Calculated properties

Q: What does PW91 give for TaNb3 (Fm-3m) (-1% biaxial strain in the (001) plane)?
A: The N(E) within ~0.2 eV of EF is 1.442 states/eV per atom and the avg. Fermi velocity vF is 5.341 10⁵ m/s.

Q: What does SCAN give for Co3 Fe2 Pt1 (Cmmm, no. 65)?
A: The N(E) within ~0.2 eV of EF is 0.641 states/eV per atom, the DOS spin polarization near EF is -63.79 % and the maximum local spin moment is 2.945 μB.

Q: What does DFT (LDA) give for C3 Si1 (Pmm2, no. 25) (at 2 GPa)?
A: The N(E) within ~0.2 eV of EF is 0.053 states/eV per atom.

Q: What does DFT (r2SCAN) give for Cd3 Te4 Zn1 (Cmmm, no. 65)?
A: The N(E) within ~0.2 eV of EF is 0.215 states/eV per atom.

Task: estimate the vdW-DF-cx result for Cu4PtNi2Al (R-3m) (at 3 GPa).
Answer: N(E) within ~0.2 eV of EF 0.500 states/eV per atom

Q: What does DFT (PBEsol) give for C1 Cr1 N1 Ti1 (R3m, no. 160) (-2% biaxial strain in the (0001) plane) (remark: not the ground state)?
A: The N(E) within ~0.2 eV of EF is 0.717 states/eV per atom, the avg. Fermi velocity vF is 2.137 10⁵ m/s, the DOS spin polarization near EF is 42.25 %, the maximum local spin moment is 0.867 μB, the ΔE vs. the undeformed cell is 8.967 meV atom⁻¹ and the average in-plane normal stress (+ tensile, − compressive) is -8.871 GPa.

Q: What does DFT (PBEsol) give for Ti2Mo2C3 (R3m)?
A: The N(E) within ~0.2 eV of EF is 0.539 states/eV per atom.

Q: What does DFT (PBEsol) give for B2 RuHf (Pm-3m, no. 221)?
A: The N(E) within ~0.2 eV of EF is 0.233 states/eV per atom, the avg. Fermi velocity vF is 7.158 10⁵ m/s, the isotropic shear modulus μ (Hill approximation) is 103.5 GPa, the Hill-averaged Young's modulus is 267.5 GPa, the elastic modulus C11 is 396.6 GPa and the elastic modulus C12 is 123.0 GPa.

Task: estimate the optB88-vdW result for Ge1 Si1 (P63/mmc, no. 194) (remark: doubtful).
Answer: N(E) within ~0.2 eV of EF 0.359 states/eV per atom

Q: What does DFT (PBEsol) give for MnPtCoNi5 (Pmmm)?
A: The N(E) within ~0.2 eV of EF is 1.336 states/eV per atom, the DOS spin polarization near EF is -31.66 % and the maximum local spin moment is 3.106 μB.

Task: estimate the r²SCAN+rVV10 result for CuZnO2 (P4mm).
Answer: N(E) within ~0.2 eV of EF 0.206 states/eV per atom and avg. Fermi velocity vF 5.727 10⁵ m/s

Task: estimate the DFT (PBEsol) result for O4 Ta1 Ti1 (I-4m2, no. 119) (at 12 GPa).
Answer: N(E) within ~0.2 eV of EF 0.471 states/eV per atom

Q: What does DFT (LDA) give for As2 Ga1 In2 P1 (Immm, no. 71) (at 4 GPa)?
A: The N(E) within ~0.2 eV of EF is 0.502 states/eV per atom.

Q: What does revPBE give for Cr1 N2 W1 (Pmm2, no. 25) (+2% uniaxial strain along [010], other dimensions held)?
A: The N(E) within ~0.2 eV of EF is 0.652 states/eV per atom and the avg. Fermi velocity vF is 3.282 10⁵ m/s.

Q: What does LAK give for C2 Hf3 N3 Zr2 (Cm, no. 8) (+1.5% biaxial strain in the (100) plane)?
A: The N(E) within ~0.2 eV of EF is 0.227 states/eV per atom.

Task: estimate the DFT (PBE) result for eta2-AlCu (C2/m, no. 12).
Answer: N(E) within ~0.2 eV of EF 0.206 states/eV per atom

Task: estimate the rev-vdW-DF2 result for Mo1 S4 Zr1 (P-6m2, no. 187) (+3% biaxial strain in the (0001) plane, other dimensions held) (remark: doubtful).
Answer: N(E) within ~0.2 eV of EF 0.195 states/eV per atom

Q: What does DFT (PBE) give for Al3 Ni1 (Pm-3m, no. 221)?
A: The N(E) within ~0.2 eV of EF is 0.488 states/eV per atom, the avg. Fermi velocity vF is 6.923 10⁵ m/s, the isotropic shear modulus μ (Hill approximation) is 35.94 GPa, the Hill-averaged Young's modulus is 97.38 GPa, the elastic modulus C11 is 187.7 GPa and the elastic modulus C12 is 73.83 GPa.
In the lab, Al3 Ni1 (Pnma) shows a Young's modulus of 143 GPa.

Task: estimate the DFT (PBE) result for nickel diarsenide (Pnnm, no. 58) (on the lattice of CuAs2).
Answer: N(E) within ~0.2 eV of EF 0.488 states/eV per atom

Task: estimate the WC result for Nb1 O6 Sr2 Ti1 (P4/mmm, no. 123).
Answer: N(E) within ~0.2 eV of EF 0.208 states/eV per atom

Task: estimate the DFT (PBE) result for Pt3Zn3Ga2 (Pm) (on the lattice of Pt3Hg3Ga2).
Answer: N(E) within ~0.2 eV of EF 0.395 states/eV per atom

Q: What does TPSS give for Nb2CAs MAX phase (-0.75% biaxial strain in the (0001) plane)?
A: The N(E) within ~0.2 eV of EF is 0.364 states/eV per atom.

Q: What does SCAN give for elemental selenium (C2/m, no. 12) (remark: doubtful: the k-mesh, or the interpolation on it, may be too coarse)?
A: The N(E) within ~0.2 eV of EF is 0.135 states/eV per atom.

Task: estimate the vdW-DF-cx result for Mo1 Se1 Te3 Ti1 (P3m1, no. 156) (-1.5% uniaxial strain along [11-20]).
Answer: N(E) within ~0.2 eV of EF 0.337 states/eV per atom

Q: What does WC give for Cu6 Pt1 (R-3m, no. 166) (at 10 GPa)?
A: The N(E) within ~0.2 eV of EF is 0.308 states/eV per atom.

Task: estimate the DFT (PBEsol) result for Ni1 Pd1 Si4 (R-3m, no. 166) (at 2.5 GPa).
Answer: N(E) within ~0.2 eV of EF 0.336 states/eV per atom

Task: estimate the AM05 result for Al2 Co1 Ru1 (P4/mmm, no. 123).
Answer: N(E) within ~0.2 eV of EF 0.598 states/eV per atom and avg. Fermi velocity vF 3.700 10⁵ m/s

Q: What does DFT (PBE) give for Al1 Bi1 C2 Ti4 (P-6m2, no. 187)?
A: The N(E) within ~0.2 eV of EF is 0.440 states/eV per atom.

Task: estimate the DFT (PBE) result for TiNbCN (R3m).
Answer: N(E) within ~0.2 eV of EF 0.355 states/eV per atom and avg. Fermi velocity vF 6.146 10⁵ m/s

Q: What does DFT (PBE) give for Bi1 La1 O6 Ti2 (P4/mmm, no. 123) (at 12 GPa)?
A: The N(E) within ~0.2 eV of EF is 0.543 states/eV per atom.

Q: What does DFT (LDA) give for B4 Co1 Fe1 Mo4 (P4/m, no. 83) (+1% biaxial strain in the (110) plane)?
A: The N(E) within ~0.2 eV of EF is 0.605 states/eV per atom, the DOS spin polarization near EF is -12.87 % and the maximum local spin moment is 2.048 μB.

Task: estimate the TPSS result for Co3 Ge2 Pt1 Si2 (Pm, no. 6) (-1% uniaxial strain along [001]).
Answer: N(E) within ~0.2 eV of EF 0.414 states/eV per atom